formula; space group; case; functional; remark; formation enthalpy [eV]
orthorhombic CaMg₄Ir; Pmma; V_Ir[0] defect, 24-atom cell, from the pure elements; GGA-PBEsol; -; 1.49
orthorhombic Ga₃AlP₂Sb₂; Cmm2; V_Ga[0] defect (site 1 of 2), 32-atom cell, from the pure elements; LAK; doubtful: it includes the strain energy of another functional's geometry; 2.46